DFT results

formula & case & theory & remark & result \\
\hline
adsorbed ZrCl$_4$ on clean NiO(100) & adsorbed without dissociation, 0.73/nm² & r2SCAN+rVV10 & no Hubbard U & net charge of the adsorbed species by Bader partitioning -0.13 e; vacuum level shift ΔE$_{vac}$ due to adsorption 0.48 eV; adsorbate spin magnetic moment from Hirshfeld partitioning (absolute value) 0.01 μ_B \\
TiBr surface species on C54-TiSi$_2$(131) with Si and Ti in the outermost layer (axis lengths a < b < c) & - & rev-vdW-DF2 & - & net charge of the adsorbed species by Bader analysis 0.47 e; change in work function due to adsorption of one adsorbate per 1.11 nm² -0.03 eV; highest-frequency harmonic mode of the adsorbate 289 cm^-1 \\
SiClI adsorbed on the (110) facet of Mo$_5$Si$_3$ with Si as the terminating layer & - & rev-vdW-DF2 & - & net charge of the adsorbed species by Bader analysis -0.27 e; change in work function due to adsorption of one adsorbate per 1.01 nm² 0.46 eV; highest-frequency harmonic mode of the adsorbate 490 cm^-1 \\
CHCHCHCC adsorbed on Ni-terminated δ-Ni2Si(100) (axes b < a < c) precovered with 19.1 Si per nm² & 1.05 nm² cell & rev-vdW-DF2 & the surface itself rearranges; the layer rearranges into a lower form than its reference; an adsorbed state may be short-lived & net charge of the adsorbed species by Bader analysis -4.12 e; work function shift upon adsorption -0.27 eV; highest-frequency harmonic mode of the adsorbate 3065 cm^-1 \\
SiH3(NMe2) adsorbed on hydroxylated tetragonal SrTiO3(001), SrO-ended, with 3.3 OH that bridge two Sr and 3.3 lattice OH per nm² & adsorbed without dissociation, 0.83/nm² & r2SCAN+rVV10 & the real surface's reconstruction is left out; the surface is metastable, as it has a lower form; a bond of the surface opens & net charge of the adsorbed species by Bader partitioning 0.03 e; vacuum level shift ΔE$_{vac}$ due to adsorption 0.87 eV \\
chemisorbed H atom on acac-modified Ir(211) (ligand density 1.6 nm⁻²) & 1.82 nm² cell, acac: acetylacetonate & rev-vdW-DF2 & the layer has a lower arrangement that the search missed; the search may have missed a lower arrangement of the layer & net charge of the adsorbed species by Bader analysis -0.17 e; work function shift upon adsorption 0.01 eV; highest-frequency harmonic mode of the adsorbate 1388 cm^-1 \\
NH$_2$NH on Mo(110) in the presence of preadsorbed EtCp (2.3 ligands/nm²) & cell cross-section 1.75 nm^2 & rev-vdW-DF2 & - & net charge of the adsorbed species by Bader analysis -0.52 e; work function shift upon adsorption -0.13 eV; highest-frequency harmonic mode of the adsorbate 3341 cm^-1 \\
AlI$_3$ on the Al/Rh-terminated (110) surface of RhAl at an initial F coverage of 11.9 atoms nm⁻² & cell cross-section 1.01 nm^2 & rev-vdW-DF2 & the surface itself rearranges; the layer rearranges into a lower form than its reference; an adsorbed state may be short-lived; it may split as it lands; the layer has a lower arrangement that the search missed; may include a further rebuilding of the surface & net charge of the adsorbed species by Bader analysis 0.72 e; work function shift upon adsorption -1.06 eV; highest-frequency harmonic mode of the adsorbate 458 cm^-1 \\
atomic F adsorbed on Si-terminated TaSi2(10-12) precovered with 15.7 F per nm² & 1.53 nm² cell & rev-vdW-DF2 & the surface itself rearranges; the layer rearranges into a higher form than its reference, and a lower one may exist; the layer has a lower arrangement that the search missed; the search may have missed a lower arrangement of the layer; may include a further rebuilding of the surface & net charge of the adsorbed species by Bader analysis -0.84 e; work function shift upon adsorption -0.29 eV; highest-frequency harmonic mode of the adsorbate 686 cm^-1 \\
methyl alcohol adsorbed on a bare (100)-oriented TaC substrate & adsorbed without dissociation, 0.78/nm² & r2SCAN+rVV10 & - & net charge of the adsorbed species by Bader partitioning 0.00 e; Δφ upon adsorption -0.53 eV \\
O$_2$ on H-terminated 4H-SiC(000-1), all top-layer C dangling bonds capped by H & adsorbed without dissociation, 1.02/nm² & r2SCAN+rVV10 & the gap nearly closes, so it's sensitive to the cell and method; at best metastable, as a reacted form is lower in r2SCAN+rVV10 & net charge of the adsorbed species by Bader partitioning -0.01 e; vacuum level shift ΔE$_{vac}$ due to adsorption -0.01 eV; adsorbate spin magnetic moment from Hirshfeld partitioning (absolute value) 1.98 μ_B \\
Al(CH3)3 adsorbed on Al-terminated γ-TiAl(110) precovered with 4.4 N(CH3)2 per nm² & 1.37 nm² cell & rev-vdW-DF2 & an adsorbed state may be short-lived; it may split as it lands & net charge of the adsorbed species by Bader analysis -0.01 e; work function shift upon adsorption 0.24 eV; highest-frequency harmonic mode of the adsorbate 3003 cm^-1 \\
Sn(NMe2)4 adsorbed on bare rutile TiO2(110) & adsorbed without dissociation, 0.87/nm² & r2SCAN+rVV10 & at best metastable, as a reacted form is lower in r2SCAN+rVV10 & net charge of the adsorbed species by Bader partitioning 0.24 e; vacuum level shift ΔE$_{vac}$ due to adsorption -1.37 eV \\
CH3OH adsorbed on Ru(10-15) precovered with 1.8 (Cp) per nm² & 1.69 nm² cell & rev-vdW-DF2 & - & net charge of the adsorbed species by Bader analysis -0.03 e; work function shift upon adsorption -0.12 eV; highest-frequency harmonic mode of the adsorbate 3185 cm^-1 \\
PH$_3$/β-Si$_3$N$_4$(0001) with 6.0 Cl nm⁻² and 6.0 NH nm⁻² & adsorbed without dissociation, 0.67/nm² & r2SCAN+rVV10 & - & net charge of the adsorbed species by Bader partitioning 0.01 e; vacuum level shift ΔE$_{vac}$ due to adsorption -0.12 eV \\
N$_2$O adsorbed on Rh(111) precovered with hexafluoroacetylacetonate at 1.3 per nm² & 1.57 nm² cell, hfac: hexafluoroacetylacetonate & rev-vdW-DF2 & - & net charge of the adsorbed species by Bader analysis -0.58 e; work function shift upon adsorption 0.12 eV; highest-frequency harmonic mode of the adsorbate 1563 cm^-1 \\